First-principles data

formula  case  functional  remark  result
vacuum-separated HfO2 (001) slab containing 6 cation planes and constructed from the non-centrosymmetric orthorhombic structure (space group Pca2_1)  polar axis c, 1×2 cell, with 2 × (OH⁻ added on the positive face and H⁺ added on the negative face), doped with 1 Ti for Hf per 52 Å² cell, dopants in the outermost cation layer at the polarization's positive face  LDA on r2SCAN+rVV10 geometries  not checked against measurements  E_sol (from rutile TiO2, releasing m-HfO2) -0.740 eV per Ti
M-phase (P21/c) Hf0.5Zr0.5O2 (-111) film with 6 layers of metal ions and vacuum on both sides  Hf and Zr in alternate planes, bare, doped with 1 Ti for Hf per 44 Å² cell, dopants in the second cation layer  r2SCAN+rVV10  not checked against measurements  E_sol (from rutile TiO2, releasing m-HfO2) 0.363 eV per Ti; E_vac offset change vs. undoped film (dopant-side face − far face) 0.06 eV
vacuum-separated ZrO2 (100) slab containing 6 cation planes and constructed from the non-centrosymmetric orthorhombic structure (space group Pca2_1)  polar axis c, 1×2 cell, bare, doped with 1 Ti for Zr per 51 Å² cell, dopants in the outermost cation layer  LDA on r2SCAN+rVV10 geometries  not checked against measurements  E_sol (from rutile TiO2, releasing m-ZrO2) -0.774 eV per Ti; E_vac offset change vs. undoped film (dopant-side face − far face) 0.78 eV